{"formula": "Ru (0001), bare", "case": "reaction Ru(acac)3 → C15H20O6Ru* + H* (by C-H scission; Ru(acac)3 = tris(acetylacetonato)ruthenium) at a full inhibitor layer of bis(dimethylamino)dimethylsilane (bound by SiMe2(NMe2)2 → SiC6H17N2* + ½ H2; 1.9 per nm²), less one molecule per cell,, 1.57 nm² cell", "xc": "optB88-vdW//r²SCAN+rVV10", "remark": "not checked against measurements; the top may be a constrained point on the way into the layer", "ΔE_TS (vs. separated reactants) [eV]": -0.60, "increase in TS energy caused by the inhibitor, relative to the uninhibited surface, each at its best site [eV]": 2.11}
{"formula": "Cu (110), bare", "case": "reaction Ru(EtCp)2 → Ru(EtCp)* + EtCp* (Ru(EtCp)2 = bis(ethylcyclopentadienyl)ruthenium) at a full inhibitor layer of (dimethylamino)trimethylsilane (bound by SiMe3(NMe2) → SiC5H14N* + ½ H2; 1.9 per nm²), 1.08 nm² cell", "xc": "rev-vdW-DF2//r²SCAN+rVV10", "remark": "not checked against measurements; a surface atom is drawn up, over an unknown barrier; from a constrained structure, not a true saddle; the inhibitors move aside, over an unknown barrier", "ΔE_TS (vs. separated reactants) [eV]": 3.23, "transition-state energy relative to the adsorbed state [eV]": 3.93, "increase in TS energy caused by the inhibitor, relative to the uninhibited surface, each at its best site [eV]": 3.02}
{"formula": "W (110), bare", "case": "reaction Si2Cl6 → Si2Cl5* + Cl* at a full inhibitor layer of butanethiol (bound by BuSH → C4H9S* + ½ H2; 6.1 per nm²), 1.48 nm² cell", "xc": "rev-vdW-DF2//r²SCAN+rVV10", "remark": "not checked against measurements; from a constrained structure, not a true saddle; the inhibitors move aside, over an unknown barrier", "ΔE_TS (vs. separated reactants) [eV]": 6.69, "transition-state energy relative to the adsorbed state [eV]": 7.00, "increase in TS energy caused by the inhibitor, relative to the uninhibited surface, each at its best site [eV]": 7.23}
{"formula": "clean TiN(100) surface", "case": "reaction Ru(tmm)(CO)3 → Ru(tmm)(CO)2* + CO* (Ru(tmm)(CO)3 = tricarbonyl(trimethylenemethane)ruthenium) at a full inhibitor layer of p-toluidine (bound by toluidine → C7H8N* + ½ H2; 5.6 per nm²), less one molecule per cell,, 1.78 nm² cell", "xc": "rev-vdW-DF2//r²SCAN+rVV10", "remark": "not checked against measurements; from a constrained structure, not a true saddle", "ΔE_TS (vs. separated reactants) [eV]": 4.68, "increase in TS energy caused by the inhibitor, relative to the uninhibited surface, each at its best site [eV]": 4.98}
{"formula": "amorphous SiO2 surface with an OH density of 4.1 nm⁻²", "case": "reaction O-H* + CoCp(CO)2 → O-Co(CO)2* + CpH (CoCp(CO)2 = dicarbonyl(cyclopentadienyl)cobalt) at a full inhibitor layer of bis(dimethylamino)dimethylsilane (bound by SiMe2(NMe2)2 + H* → SiC4H12N* + C2H7N; 2.1 per nm²), less one molecule per cell,, 1.45 nm² cell", "xc": "rev-vdW-DF2//r²SCAN+rVV10", "remark": "not checked against measurements; one patch of a glass that a learned potential made; the reference layer relaxed to a lower form; the slab has a lower form", "ΔE_TS (vs. separated reactants) [eV]": 1.49, "transition-state energy relative to the adsorbed state [eV]": 2.08, "increase in TS energy caused by the inhibitor, relative to the uninhibited surface, each at its best site [eV]": 0.33, "reaction energy to the adsorbed products, relative to the separated reactants [eV]": 0.59, "reaction energy from the separated reactants to the separated products [eV]": 1.23}
{"formula": "hydroxylated (-111) surface of monoclinic HfO2 with terminal and bridging OH coverages of 2.3 and 2.3 nm⁻², respectively", "case": "reaction O-H* + Ru(EtCp)2 → O-Ru(EtCp)* + EtCpH (Ru(EtCp)2 = bis(ethylcyclopentadienyl)ruthenium) at a full inhibitor layer of (dimethylamino)trimethylsilane (bound by SiMe3(NMe2) + H* → SiC3H9* + C2H7N; 3.1 per nm²), less one molecule per cell,, 1.31 nm² cell", "xc": "HSE06-D3(BJ)//r²SCAN+rVV10", "remark": "not checked against measurements; the reference layer relaxed to a lower form", "ΔE_TS (vs. separated reactants) [eV]": 1.75, "transition-state energy relative to the adsorbed state [eV]": 2.55, "increase in TS energy caused by the inhibitor, relative to the uninhibited surface, each at its best site [eV]": 0.78, "reaction energy to the adsorbed products, relative to the separated reactants [eV]": 1.74, "reaction energy from the separated reactants to the separated products [eV]": 2.05}
{"formula": "disordered RuO2 layer on Ru(0001), with 3.8 OH per nm² (a model of ruthenium's native oxide)", "case": "reaction CoCp2 → C10H9Co* + H* (by C-H scission, and then H2O leaves to the gas, taking the surface's OH with it; CoCp2 = bis(cyclopentadienyl)cobalt), 1.57 nm² cell", "xc": "RPBE//r²SCAN+rVV10", "remark": "r2SCAN+rVV10 missed its lab check on barriers; its electronic state is in doubt; one patch of a glass that a learned potential made", "ΔE_TS (vs. separated reactants) [eV]": 0.92}
{"formula": "Mo (110), bare", "case": "reaction [C8H18O3P]* + MoO2Cl2 → Cl* + [C8H18O3P]MoO2Cl* at a full inhibitor layer of octylphosphonic acid (bound by OctPO3H2 → PC8H18O3* + ½ H2; 5.9 per nm²), 1.54 nm² cell", "xc": "r²SCAN+rVV10", "remark": "not checked against measurements; a structure isn't fully relaxed; from a constrained structure, not a true saddle; its electronic state is in doubt", "ΔE_TS (vs. separated reactants) [eV]": 3.94, "transition-state energy relative to the adsorbed state [eV]": 4.54}
{"formula": "a-Si3N4 with an areal density of 4.3 per nm² for NH2 and 4.3 per nm² for NH", "case": "reaction C11H19O2* + H2O → Hthd + OH* at a full inhibitor layer of 2,2,6,6-tetramethyl-3,5-heptanedione (enol) (bound by Hthd + NH2* → C11H19O2* + NH3; 1.7 per nm²), 1.16 nm² cell", "xc": "optB88-vdW//r²SCAN+rVV10", "remark": "r2SCAN+rVV10 missed its lab check on layers' densities and losses; its edge-sharing tetrahedra may be unusually reactive; one patch of a glass that a learned potential made; the slab has a lower form", "ΔE_TS (vs. separated reactants) [eV]": 0.59, "reaction energy from the separated reactants to the separated products [eV]": 0.46}